Relaxed structures from a DFT study of Ge on Sb's site at the Ga core of the 30° Shockley partial in GaSb (F-43m)

They can include metastable forms and reference structures, such as a clean host or a free molecule. Learned potentials proposed many of the starting structures, and made any amorphous part.

The defect in the dipole's cell (Ga288GeSb287, charge -1), relaxed in r2SCAN:
576
Lattice="23.1983 -21.2788 1.0439 21.9976 21.2788 -0.9209 0 0 17.3492" pbc="T T T"
Sb 13.525 10.18 -0.388
Ga 31.069 11.063 -0.313
Sb 18.609 6.641 -0.197
Sb 26.128 6.623 -0.164
Ga 21.123 7.514 -0.163
Ga 28.622 7.502 -0.222
Sb 21.085 10.167 -0.176
Sb 28.588 10.154 -0.227
Ga 16.055 11.048 -0.249
Ga 23.593 11.04 -0.171
Sb 16.076 13.714 -0.219
Ga 26.089 14.582 -0.164
Sb 23.708 3.087 -0.078
Ga 18.677 3.99 -0.126
Ga 26.202 3.972 -0.106
Sb 23.59 13.698 -0.133
Ga 18.603 14.586 -0.143
Sb 18.662 17.246 -0.054
Sb 26.117 17.24 -0.084
Ga 21.184 18.147 -0.026
Sb 14.019 -0.48 0.149
Ga 23.829 0.437 0.051
Ga 16.462 0.454 0.058
Ga 14.035 -3.143 0.304
Ga 29.067 -3.095 0.264
Sb 31.696 -7.503 0.433
Sb 34.232 -3.88 0.434
Ga 11.605 -6.828 0.501
Ga 34.218 -6.567 0.535
Sb 11.626 -4.214 0.509
Sb 9.074 -7.583 0.641
Ga 6.604 -3.134 0.773
Ga 36.781 -3.042 0.93
Sb 6.648 -0.454 0.935
Ga 4.212 0.479 1.047
Sb 44.598 -0.463 1.182
Ga 42.122 0.441 1.247
Sb 4.566 3.121 1.305
Sb 36.938 -0.394 1.407
Ga 7.122 3.989 1.375
Sb 7.181 6.651 1.478
Ga 37.318 4.054 1.622
Sb 37.354 6.693 1.658
Ga 9.719 7.501 1.692
Sb 12.362 3.047 1.831
Sb 34.833 3.219 1.825
Ga 32.358 7.563 1.799
Sb 32.335 10.202 1.829
Ga 12.268 11.094 1.757
Ga 14.87 3.98 1.95
Sb 14.818 6.639 1.864
Sb 29.885 6.635 1.938
Sb 17.319 10.177 1.938
Sb 10.367 -0.675 2.005
Ga 29.947 3.98 2.005
Sb 22.373 6.63 2.02
Ga 17.34 7.518 1.963
Ga 24.876 7.504 2.006
Sb 24.838 10.157 1.998
Ga 19.841 11.043 2.009
Ga 27.335 11.032 1.952
Sb 19.843 13.704 2.033
Sb 27.327 13.684 1.987
Sb 32.522 -0.438 2.131
Sb 19.944 3.097 2.068
Sb 27.463 3.089 2.067
Ga 22.447 3.979 2.079
Ga 22.354 14.586 2.054
Sb 22.401 17.247 2.138
Ga 24.906 18.147 2.114
Sb 25.13 -0.449 2.213
Ga 27.623 0.437 2.168
Ga 20.098 0.45 2.242
Ga 22.765 -17.267 2.349
Sb 17.61 -0.446 2.288
Ga 12.735 0.439 2.262
Sb 20.263 -18.17 2.382
Sb 22.832 -14.61 2.429
Ga 25.343 -13.724 2.44
Ga 22.829 -6.637 2.439
Sb 22.769 -3.983 2.37
Ga 17.753 -3.098 2.395
Ga 25.272 -3.1 2.375
Ga 17.847 -13.707 2.495
Sb 17.851 -11.057 2.52
Sb 25.369 -11.065 2.472
Ga 20.349 -10.174 2.473
Ga 27.885 -10.186 2.518
Sb 20.328 -7.52 2.455
Sb 27.878 -7.526 2.492
Ga 15.311 -6.66 2.536
Sb 15.272 -4.005 2.482
Sb 30.355 -3.98 2.477
Ga 32.866 -3.055 2.529
Ga 30.396 -6.64 2.574
Ga 10.334 -3.264 2.616
Sb 32.948 -11.097 2.686
Ga 12.843 -10.222 2.662
Sb 12.832 -7.579 2.694
Sb 35.484 -7.504 2.74
Ga 34.812 0.705 2.66
Ga 7.819 -6.718 2.828
Sb 7.839 -4.074 2.888
Ga 38.02 -6.661 2.986
Ga 8.109 0.452 2.994
Sb 38.07 -3.998 3.072
Ga 40.622 -3.137 3.172
Sb 3.049 -0.462 3.22
Ga 0.576 0.453 3.287
Sb 40.892 -0.479 3.402
Ga 38.426 0.389 3.504
Sb 8.432 3.068 3.529
Sb 38.54 3.083 3.733
Ga 36.109 7.559 3.847
Ga 11 3.886 3.924
Sb 10.998 6.576 3.893
Ga 33.626 4.17 3.985
Sb 33.588 6.778 3.98
Ga 13.521 7.502 4.008
Sb 13.532 10.181 3.955
Ga 31.081 11.051 4.024
Ga 28.629 7.517 4.112
Sb 28.585 10.167 4.117
Ga 16.065 11.053 4.11
Sb 16.069 13.721 4.126
Sb 16.155 3.096 4.162
Sb 31.209 3.091 4.157
Ga 18.67 3.987 4.217
Ga 26.203 3.975 4.23
Sb 18.607 6.641 4.151
Sb 26.136 6.627 4.175
Ga 21.124 7.522 4.188
Sb 21.075 10.174 4.201
Ga 23.587 11.031 4.178
Sb 23.597 13.695 4.212
Ga 18.6 14.576 4.22
Ga 26.097 14.585 4.175
Ga 31.278 0.409 4.309
Sb 23.709 3.1 4.264
Sb 18.644 17.24 4.302
Sb 26.153 17.248 4.251
Ga 21.16 18.146 4.323
Sb 28.807 -0.455 4.392
Sb 21.394 -0.444 4.397
Ga 23.878 0.449 4.375
Ga 16.294 0.452 4.427
Sb 23.998 -18.162 4.511
Ga 26.519 -17.261 4.526
Ga 21.509 -3.096 4.529
Sb 13.793 -0.473 4.544
Ga 19.022 -17.273 4.57
Sb 19.083 -14.614 4.643
Sb 26.594 -14.604 4.613
Ga 21.582 -13.723 4.607
Sb 21.598 -11.065 4.638
Ga 24.105 -10.181 4.636
Sb 24.088 -7.525 4.618
Ga 19.074 -6.64 4.626
Ga 26.599 -6.648 4.645
Sb 19.018 -3.987 4.561
Sb 26.543 -3.993 4.566
Ga 14.007 -3.123 4.645
Ga 29.051 -3.099 4.608
Ga 29.119 -13.724 4.679
Sb 29.158 -11.06 4.702
Ga 16.602 -10.18 4.7
Sb 16.581 -7.53 4.69
Sb 14.117 -11.086 4.795
Ga 31.686 -10.18 4.825
Sb 31.701 -7.502 4.769
Ga 11.542 -6.653 4.848
Sb 34.25 -3.882 4.768
Ga 34.225 -6.569 4.87
Sb 11.521 -3.982 4.862
Sb 9.067 -7.578 4.979
Ga 6.663 -3.147 5.105
Ga 36.822 -3.086 5.247
Sb 6.914 -0.48 5.211
Ga 34.901 0.698 5.174
Ga 4.414 0.451 5.338
Sb 44.511 -0.462 5.555
Ga 42.034 0.446 5.636
Sb 4.593 3.11 5.631
Sb 37.185 -0.465 5.69
Ga 7.136 3.98 5.693
Sb 7.192 6.645 5.802
Ga 37.345 4.059 5.918
Sb 37.363 6.697 5.992
Ga 9.725 7.5 6.022
Sb 34.875 3.198 6.074
Ga 12.264 11.096 6.091
Sb 12.323 3.029 6.188
Sb 14.807 6.624 6.206
Ga 32.349 7.574 6.183
Sb 32.334 10.21 6.187
Ga 14.851 3.96 6.295
Ga 29.936 3.985 6.304
Sb 29.876 6.64 6.277
Ga 17.329 7.52 6.309
Ga 24.862 7.515 6.335
Sb 17.357 10.177 6.278
Ga 27.309 11.024 6.298
Sb 27.318 13.676 6.332
Sb 32.748 -0.38 6.411
Sb 19.951 3.102 6.404
Sb 27.454 3.091 6.407
Ga 22.445 4.003 6.421
Sb 22.359 6.653 6.382
Sb 24.809 10.164 6.363
Sb 19.853 13.658 6.371
Ga 22.347 14.582 6.395
Ga 24.913 18.151 6.438
Ga 20.125 0.455 6.538
Ga 19.922 10.978 6.485
Sb 22.411 17.243 6.464
Sb 25.095 -0.453 6.578
Sb 17.645 -0.448 6.559
Ga 27.574 0.438 6.551
Sb 20.247 -18.166 6.726
Ga 22.755 -17.264 6.692
Sb 22.766 -3.985 6.713
Ga 17.755 -3.1 6.719
Ga 25.267 -3.103 6.715
Sb 22.826 -14.607 6.769
Ga 17.854 -13.704 6.827
Ga 25.337 -13.715 6.781
Sb 25.369 -11.057 6.809
Ga 20.351 -10.172 6.813
Sb 20.325 -7.52 6.799
Sb 27.888 -7.516 6.829
Ga 22.827 -6.639 6.781
Sb 15.275 -4.009 6.802
Sb 30.378 -3.958 6.807
Ga 12.567 0.424 6.763
Sb 17.853 -11.054 6.861
Ga 27.888 -10.177 6.858
Ga 15.317 -6.662 6.861
Ga 30.409 -6.623 6.908
Ga 32.895 -3.016 6.851
Sb 32.948 -11.099 7.02
Ga 12.844 -10.224 6.962
Sb 12.836 -7.584 6.959
Sb 35.479 -7.502 7.082
Ga 10.302 -3.26 7.141
Ga 7.809 -6.73 7.172
Ga 38.014 -6.658 7.339
Sb 7.813 -4.09 7.261
Sb 38.05 -3.991 7.44
Ga 40.595 -3.121 7.521
Sb 3.105 -0.455 7.481
Ga 7.934 0.476 7.501
Ga 0.63 0.455 7.564
Sb 10.289 -0.668 7.753
Sb 40.769 -0.455 7.798
Ga 38.283 0.481 7.943
Sb 8.392 3.089 7.886
Sb 38.511 3.141 8.085
Sb 10.987 6.583 8.234
Ga 36.107 7.564 8.181
Ga 10.976 3.897 8.272
Ga 33.641 4.008 8.296
Sb 33.624 6.665 8.304
Ga 13.513 7.504 8.342
Sb 13.526 10.181 8.285
Sb 28.582 10.155 8.448
Ga 16.062 11.037 8.425
Ga 31.064 11.063 8.362
Sb 16.18 3.102 8.496
Sb 31.175 3.12 8.483
Ga 18.683 4.017 8.548
Sb 26.117 6.631 8.511
Sb 18.644 6.667 8.477
Ga 28.612 7.503 8.453
Ga 21.117 7.709 8.509
Ge 21.087 10.166 8.499
Ga 23.406 10.979 8.503
Sb 16.085 13.707 8.455
Sb 23.579 13.655 8.543
Ga 18.616 14.583 8.531
Ga 26.066 14.567 8.511
Ga 31.406 0.477 8.554
Sb 23.706 3.093 8.597
Ga 26.198 3.982 8.568
Sb 18.662 17.244 8.621
Sb 26.112 17.229 8.591
Ga 21.181 18.149 8.649
Sb 21.34 -0.445 8.747
Sb 28.913 -0.446 8.689
Ga 23.828 0.442 8.726
Ga 16.465 0.463 8.732
Sb 24.01 -18.161 8.839
Sb 14.021 -0.476 8.824
Ga 19.018 -17.267 8.916
Ga 26.53 -17.263 8.851
Sb 26.6 -14.606 8.941
Ga 21.579 -13.721 8.948
Sb 19.002 -3.984 8.901
Sb 26.554 -3.984 8.901
Ga 21.496 -3.096 8.867
Ga 29.067 -3.095 8.938
Sb 19.078 -14.609 8.985
Ga 29.127 -13.734 9.01
Sb 21.602 -11.063 8.976
Sb 29.159 -11.067 9.037
Ga 16.59 -10.183 9.039
Ga 24.108 -10.178 8.976
Sb 16.565 -7.531 9.031
Sb 24.096 -7.521 8.954
Ga 19.059 -6.638 8.966
Ga 26.608 -6.64 8.981
Ga 14.035 -3.139 8.979
Sb 14.093 -11.065 9.132
Sb 31.695 -7.503 9.107
Sb 34.231 -3.88 9.108
Ga 31.685 -10.182 9.161
Ga 11.604 -6.828 9.176
Ga 34.216 -6.567 9.209
Sb 11.627 -4.213 9.184
Sb 9.074 -7.583 9.316
Ga 6.597 -3.139 9.448
Ga 36.78 -3.041 9.604
Sb 6.646 -0.458 9.609
Ga 4.211 0.479 9.722
Sb 44.597 -0.461 9.857
Ga 42.122 0.444 9.922
Sb 4.566 3.121 9.98
Ga 7.121 3.989 10.049
Sb 36.937 -0.394 10.081
Sb 7.18 6.651 10.153
Ga 37.317 4.055 10.297
Sb 37.354 6.694 10.332
Ga 9.718 7.501 10.365
Ga 12.265 11.094 10.425
Sb 12.363 3.047 10.505
Sb 34.832 3.219 10.5
Sb 14.819 6.641 10.535
Ga 32.356 7.563 10.472
Sb 32.336 10.202 10.5
Ga 19.925 10.986 10.506
Ga 14.87 3.984 10.621
Sb 29.883 6.635 10.61
Ga 17.339 7.53 10.615
Sb 17.357 10.186 10.597
Sb 24.809 10.166 10.634
Ga 27.31 11.029 10.619
Sb 10.366 -0.675 10.679
Sb 19.946 3.102 10.738
Sb 27.461 3.091 10.739
Ga 22.442 4.004 10.746
Ga 29.945 3.98 10.679
Sb 22.354 6.652 10.655
Ga 24.858 7.516 10.684
Sb 19.849 13.662 10.693
Sb 27.324 13.682 10.657
Ga 22.342 14.584 10.706
Sb 32.521 -0.437 10.805
Ga 27.623 0.438 10.841
Sb 22.401 17.244 10.81
Ga 24.903 18.146 10.786
Sb 25.13 -0.45 10.885
Ga 12.734 0.44 10.936
Ga 20.098 0.455 10.915
Ga 22.765 -17.266 11.024
Sb 22.77 -3.983 11.044
Ga 25.273 -3.101 11.048
Sb 17.611 -0.443 10.962
Sb 20.263 -18.167 11.057
Sb 22.832 -14.609 11.104
Ga 25.343 -13.724 11.115
Sb 25.369 -11.065 11.147
Ga 20.349 -10.173 11.147
Sb 20.328 -7.52 11.13
Ga 22.83 -6.637 11.114
Ga 17.753 -3.096 11.069
Ga 17.847 -13.707 11.169
Sb 17.851 -11.057 11.195
Ga 27.885 -10.186 11.193
Sb 27.878 -7.526 11.167
Ga 15.311 -6.659 11.21
Ga 30.396 -6.64 11.249
Sb 15.272 -4.004 11.156
Sb 30.354 -3.979 11.151
Ga 32.866 -3.055 11.204
Ga 12.844 -10.222 11.335
Ga 10.332 -3.265 11.29
Ga 34.812 0.705 11.334
Sb 32.946 -11.098 11.359
Sb 12.832 -7.579 11.368
Sb 35.484 -7.504 11.413
Ga 7.816 -6.719 11.501
Sb 7.837 -4.075 11.561
Ga 38.022 -6.662 11.651
Sb 38.07 -3.998 11.745
Ga 8.108 0.451 11.667
Ga 40.621 -3.133 11.841
Sb 3.049 -0.462 11.895
Ga 0.576 0.454 11.961
Sb 40.892 -0.476 12.075
Ga 38.426 0.391 12.178
Sb 8.432 3.068 12.203
Sb 38.54 3.084 12.408
Ga 36.109 7.559 12.521
Ga 11 3.886 12.596
Sb 10.998 6.576 12.567
Sb 13.533 10.181 12.62
Ga 33.625 4.17 12.66
Sb 33.588 6.778 12.653
Ga 13.521 7.503 12.676
Ga 16.066 11.054 12.746
Ga 31.081 11.051 12.693
Sb 16.155 3.096 12.834
Sb 31.208 3.091 12.831
Sb 18.607 6.64 12.807
Sb 26.136 6.627 12.84
Ga 21.125 7.521 12.838
Ga 28.628 7.516 12.785
Sb 21.075 10.174 12.795
Sb 28.584 10.167 12.776
Ga 23.587 11.031 12.828
Sb 16.069 13.722 12.795
Ga 26.097 14.586 12.844
Sb 23.709 3.097 12.924
Ga 18.67 3.987 12.886
Ga 26.202 3.975 12.903
Sb 23.597 13.696 12.868
Ga 18.601 14.575 12.856
Sb 26.153 17.248 12.923
Ga 23.879 0.447 13.045
Ga 31.278 0.409 12.984
Sb 18.645 17.239 12.967
Ga 21.16 18.146 12.99
Sb 28.807 -0.455 13.065
Sb 21.394 -0.445 13.069
Ga 16.294 0.452 13.101
Sb 23.998 -18.161 13.186
Ga 19.021 -17.272 13.245
Ga 26.519 -17.261 13.201
Sb 19.018 -3.988 13.235
Sb 26.543 -3.993 13.241
Ga 21.509 -3.096 13.203
Sb 13.793 -0.474 13.218
Sb 19.083 -14.613 13.318
Sb 26.595 -14.603 13.288
Ga 21.582 -13.722 13.282
Sb 21.598 -11.065 13.313
Ga 24.105 -10.181 13.312
Sb 24.088 -7.525 13.292
Ga 19.074 -6.64 13.3
Ga 26.599 -6.648 13.32
Ga 14.007 -3.123 13.319
Ga 29.051 -3.099 13.282
Ga 29.119 -13.724 13.354
Sb 29.158 -11.059 13.377
Ga 16.602 -10.18 13.375
Sb 16.581 -7.53 13.364
Sb 31.702 -7.502 13.443
Sb 34.25 -3.882 13.442
Sb 14.116 -11.086 13.469
Ga 31.686 -10.179 13.499
Ga 11.541 -6.653 13.522
Ga 34.226 -6.569 13.542
Sb 11.521 -3.982 13.536
Sb 9.067 -7.578 13.651
Ga 6.663 -3.147 13.778
Ga 34.901 0.699 13.848
Ga 36.822 -3.085 13.918
Sb 6.914 -0.479 13.886
Ga 4.414 0.451 14.012
Sb 44.511 -0.462 14.229
Ga 42.034 0.446 14.309
Sb 4.594 3.11 14.306
Sb 37.184 -0.465 14.363
Ga 7.137 3.981 14.367
Sb 7.193 6.646 14.477
Ga 37.345 4.059 14.593
Sb 34.875 3.198 14.749
Sb 37.363 6.697 14.666
Ga 9.727 7.5 14.696
Ga 12.268 11.096 14.76
Sb 12.323 3.028 14.862
Sb 14.805 6.622 14.878
Sb 29.878 6.639 14.949
Ga 32.35 7.574 14.857
Sb 17.316 10.169 14.939
Sb 32.333 10.21 14.858
Ga 14.85 3.956 14.967
Ga 29.937 3.984 14.978
Sb 22.376 6.629 15.02
Ga 17.331 7.508 14.962
Ga 24.878 7.502 15.011
Sb 24.836 10.155 15
Ga 19.841 11.037 14.981
Ga 27.333 11.027 14.963
Sb 19.848 13.697 15.032
Sb 27.321 13.679 15.002
Ga 22.359 14.585 15.047
Sb 32.748 -0.38 15.086
Sb 19.95 3.098 15.074
Sb 27.455 3.089 15.079
Ga 22.451 3.978 15.087
Sb 22.411 17.245 15.135
Ga 24.916 18.152 15.11
Sb 17.645 -0.451 15.232
Sb 25.095 -0.453 15.25
Ga 20.124 0.45 15.211
Ga 27.574 0.436 15.224
Sb 20.247 -18.166 15.4
Ga 22.755 -17.264 15.366
Sb 22.826 -14.607 15.444
Sb 22.766 -3.985 15.387
Ga 17.755 -3.103 15.393
Ga 25.267 -3.104 15.389
Ga 12.567 0.423 15.437
Ga 17.854 -13.704 15.502
Ga 25.337 -13.715 15.455
Sb 17.853 -11.054 15.536
Sb 25.37 -11.057 15.484
Ga 20.35 -10.173 15.488
Ga 27.888 -10.177 15.534
Sb 20.325 -7.52 15.474
Sb 27.888 -7.515 15.504
Ga 15.317 -6.663 15.535
Ga 22.827 -6.639 15.456
Sb 15.275 -4.01 15.476
Sb 30.378 -3.958 15.482
Ga 32.895 -3.016 15.526
Ga 12.843 -10.225 15.636
Sb 12.835 -7.584 15.633
Ga 30.41 -6.623 15.582
Sb 32.951 -11.098 15.694
Sb 35.479 -7.502 15.755
Ga 7.813 -6.729 15.845
Ga 10.303 -3.26 15.815
Sb 7.815 -4.088 15.935
Ga 38.012 -6.655 16.005
Sb 38.05 -3.99 16.113
Ga 40.597 -3.125 16.189
Sb 3.106 -0.454 16.155
Ga 0.63 0.454 16.238
Ga 7.936 0.478 16.174
Sb 10.289 -0.667 16.427
Sb 40.769 -0.458 16.47
Ga 38.283 0.479 16.617
Sb 8.393 3.091 16.56
Sb 38.512 3.14 16.759
Ga 10.978 3.897 16.947
Sb 10.988 6.583 16.909
Ga 36.107 7.564 16.856
Ga 33.641 4.008 16.971
Sb 33.624 6.665 16.979
Ga 13.516 7.503 17.017
Ga 31.406 0.477 17.229
Sb 16.173 3.092 17.171
Sb 31.175 3.12 17.158
Sb 21.339 -0.447 17.421
Sb 28.912 -0.446 17.363
Sb 24.01 -18.162 17.514
Ga 26.53 -17.263 17.525
Ga 21.496 -3.097 17.542
Ga 19.018 -17.268 17.591
Sb 26.6 -14.606 17.616
Ga 21.579 -13.721 17.622
Sb 24.096 -7.521 17.629
Ga 19.059 -6.639 17.64
Sb 19.002 -3.985 17.575
Sb 26.554 -3.983 17.576
Sb 19.078 -14.61 17.66
Ga 29.127 -13.734 17.684
Sb 21.602 -11.064 17.651
Sb 29.161 -11.067 17.711
Ga 16.589 -10.184 17.713
Ga 24.108 -10.178 17.651
Sb 16.564 -7.531 17.705
Ga 26.608 -6.64 17.656
Sb 14.091 -11.065 17.807
Ga 31.688 -10.182 17.835
